Calculated properties

## InGa2PAs2 in P3m1, (11-20) surface, 6.2 Å film
DFT (r2SCAN) results
surface energy per unit area: 0.68 J m-2

## CoNiSi2 in Pmc21, (010) face, 11.5 Å thick
DFT (LDA) results
remark: doubtful: it includes the strain energy of another functional's geometry
surface energy per unit area: 3.65 J m-2

## face-centered cubic platinum, (110) face, 20.8 Å thick
DFT (PBEsol) results
surface energy per unit area: 2.32 J m-2
observed: Pt (Fm-3m): mean surface energy = 2.28 J/m² (at the melting point)

## Ni2ZnGa in P4/mmm, (110) face, 4.0 Å thick
SevenNet-0 (machine-learned potential) results
surface energy per unit area: 1.29 J m-2

## Ga2GeTe in R3m, (11-20) face, 6.2 Å thick
DFT (PBE) results
remark: doubtful: it includes the strain energy of another functional's geometry
surface energy per unit area: 0.43 J m-2

## Nd2SbO2 in I4/mmm, (101) face, 3.8 Å thick
DFT (PBE) results
surface energy per unit area: 0.61 J m-2

## InGa2As3 in Imm2, (010) face, 18.7 Å thick
SevenNet-l3i5 (machine-learned potential) results
surface energy per unit area: 0.51 J m-2

## CoWP in Pnma, (001) surface, 13.5 Å film
DFT (PBE) results
surface energy per unit area: 2.43 J m-2